According to r2SCAN+rVV10, one Cl2 molecule in TiSi2O6 (amorphous) (at one cell's bottleneck, in a ring of 4 Ti, 5 Si and 9 O atoms, centred 2.2 Å from the nearest atom of the undisturbed glass, closest contact Cl to O 2.61 Å) (remark: a learned potential made the glass; bonds of the glass change; for the intact gas, which may also react with the glass; counted from a lower form of the glass; a lower path may be missing) has a length of the hop over the barrier of 1.7 Å, a largest net move of an atom of the glass in the hop over the barrier of 0.9 Å, a barrier of that single hop from its shallower side (at coarser settings) of 0.66 eV and a barrier of that single hop from its deeper side (at coarser settings) of 0.95 eV.